DFT results

crystal & case & functional & remark & electron-impact ionization rate coefficient (Maxwellian electrons, kT = 2 eV) [m³/s] & electron-impact ionization rate coefficient (Maxwellian electrons, kT = 3 eV) [m³/s] & electron-impact ionization rate coefficient (Maxwellian electrons, kT = 5 eV) [m³/s] & electron-impact ionization rate coefficient (Maxwellian electrons, kT = 10 eV) [m³/s] \\
\hline
gaseous Mo(NtBu)(OH) & name: (tert-butylimido)(hydroxo)molybdenum & binary-encounter-Bethe (BEB) theory on Hartree-Fock orbitals with an ωB97M-V threshold & not checked against measurements; Hartree-Fock's electronic state may differ from DFT's & 6.6e-16 & 4.3e-15 & 2.5e-14 & 1.3e-13 \\
gaseous Ir(EtCp)(CO) & name: carbonyl(ethylcyclopentadienyl)iridium & binary-encounter-Bethe (BEB) theory on Hartree-Fock orbitals with an ωB97M-V threshold & not checked against measurements; Hartree-Fock's electronic state may differ from DFT's; a ground state's spin is unsure & 1.1e-15 & 6.5e-15 & 3.5e-14 & 1.7e-13 \\
gaseous MoCp2(OMe)2 & name: bis(cyclopentadienyl)dimethoxomolybdenum & binary-encounter-Bethe (BEB) theory on Hartree-Fock orbitals with an ωB97M-V threshold & not checked against measurements; Hartree-Fock's electronic state may differ from DFT's & 1.9e-15 & 1e-14 & 5.3e-14 & 2.5e-13 \\
gaseous LiH & name: lithium hydride & binary-encounter-Bethe (BEB) theory on Hartree-Fock orbitals with an ωB97M-V threshold & not checked against measurements & 6.4e-16 & 3.3e-15 & 1.3e-14 & 4.2e-14 \\
gaseous Ru(CO)(PF3) & name: carbonyl(trifluorophosphine)ruthenium & binary-encounter-Bethe (BEB) theory on Hartree-Fock orbitals with an ωB97M-V threshold & not checked against measurements; Hartree-Fock's electronic state may differ from DFT's; a ground state's spin is unsure & 6.4e-16 & 3.7e-15 & 1.9e-14 & 8.9e-14 \\
gaseous NbI4 & name: niobium tetraiodide & binary-encounter-Bethe (BEB) theory on Hartree-Fock orbitals with an ωB97M-V threshold & not checked against measurements; its ionization threshold is unsure; Hartree-Fock's electronic state may differ from DFT's & 1.2e-15 & 8.6e-15 & 4.9e-14 & 2.1e-13 \\
gaseous MoMe5 & name: pentamethylmolybdenum & binary-encounter-Bethe (BEB) theory on Hartree-Fock orbitals with an ωB97M-V threshold & not checked against measurements; Hartree-Fock's electronic state may differ from DFT's & 6.5e-16 & 4.6e-15 & 2.9e-14 & 1.5e-13 \\
gaseous MgEtCl & name: chloro(ethyl)magnesium & binary-encounter-Bethe (BEB) theory on Hartree-Fock orbitals with an ωB97M-V threshold & not checked against measurements & 3.6e-16 & 2.8e-15 & 1.8e-14 & 8.9e-14 \\
gaseous Ta(NEt2) & name: (diethylamido)tantalum & binary-encounter-Bethe (BEB) theory on Hartree-Fock orbitals with an ωB97M-V threshold & not checked against measurements; its ionization threshold is unsure; Hartree-Fock's electronic state may differ from DFT's & 2e-15 & 9.5e-15 & 4.1e-14 & 1.6e-13 \\
gaseous [ZnCl2]2 & name: zinc dichloride dimer & binary-encounter-Bethe (BEB) theory on Hartree-Fock orbitals with an ωB97M-V threshold & not checked against measurements & 2.3e-16 & 2.4e-15 & 1.8e-14 & 1.1e-13 \\
gaseous V(SiH3)3 & name: tris(silyl)vanadium & binary-encounter-Bethe (BEB) theory on Hartree-Fock orbitals with an ωB97M-V threshold & not checked against measurements; Hartree-Fock's electronic state may differ from DFT's & 1.1e-15 & 6.5e-15 & 3.4e-14 & 1.5e-13 \\
gaseous SiEtCl2 & name: dichloro(ethyl)silicon & binary-encounter-Bethe (BEB) theory on Hartree-Fock orbitals with an ωB97M-V threshold & not checked against measurements & 3.8e-16 & 2.8e-15 & 1.9e-14 & 9.9e-14 \\
gaseous Si(nPr)Cl3 & name: trichloro(propyl)silane & binary-encounter-Bethe (BEB) theory on Hartree-Fock orbitals with an ωB97M-V threshold & not checked against measurements & 2.2e-16 & 2.5e-15 & 2e-14 & 1.2e-13 \\
gaseous NbFCl3 & name: trichlorofluoroniobium & binary-encounter-Bethe (BEB) theory on Hartree-Fock orbitals with an ωB97M-V threshold & not checked against measurements; Hartree-Fock's electronic state may differ from DFT's & 2.3e-16 & 2e-15 & 1.5e-14 & 8.4e-14 \\
gaseous AsFBr & name: bromofluoroarsenic & binary-encounter-Bethe (BEB) theory on Hartree-Fock orbitals with an ωB97M-V threshold & not checked against measurements & 2.7e-16 & 2e-15 & 1.2e-14 & 6e-14 \\
gaseous Te(SH)2 & name: bis(sulfanyl)tellurium & binary-encounter-Bethe (BEB) theory on Hartree-Fock orbitals with an ωB97M-V threshold & not checked against measurements & 7.2e-16 & 4.9e-15 & 2.6e-14 & 1.1e-13 \\